Simulation summary

Q: What does r2SCAN give for Al9Sr2Ba (R-3m)?
A: The volume-normalized absorption cross section of a small nanosphere in water (400–700 nm) is 13 μm²/μm³ and the volume-normalized absorption cross section of a small nanosphere in water (700–1350 nm) is 3.8 μm²/μm³.

Q: What does r2SCAN give for Pu3Ba4LiO12 (C2/m)?
A: The atomic volume is 16.1 A^3/atom.

Q: What does r²SCAN+rVV10 give for In2CuSe2S2 (C2)?
A: The average Bader charge of Cu is 0.56 e, the average Bader charge of In is 1.20 e, the average Bader charge of Se is -0.64 e and the average Bader charge of S is -0.84 e.

Task: estimate the r2SCAN result for Ga2Rh4NiSc (P4/mmm).
Answer: calculated band gap E_g 0.00 eV